Calculations on the Sn–Cd complex (Sn(Ga)–Cd(Ga)) in hexagonal gallium(III) nitride (charge +1, spin 1/2, about Cs symmetry, nucleus: Ga with 4 N at 1.94 to 1.95 Å, 4.35 Å from the atom with the most spin, mean of 2 alike) with HSE (remark: the isotropic part lacks core polarization) yield a Fermi contact term for ⁶⁹Ga of -13.0 MHz and a ⁶⁹Ga anisotropic hyperfine parameter b (A∥ = a + 2b) of 0.85 MHz.

With PBEsol on HSE06 geometries, we obtain for interstitial C (Cᵢ) in beta-gallia (charge +1, spin 1/2, about C1 symmetry, nucleus: Ga with 6 O at 1.93 to 2.08 Å, 3.2 Å from the atom with the most spin) (remark: this charge is never the stable one; the isotropic part lacks core polarization) a Fermi contact term for ⁶⁹Ga of 235 MHz and a ⁶⁹Ga anisotropic hyperfine parameter b (A∥ = a + 2b) of 5.15 MHz.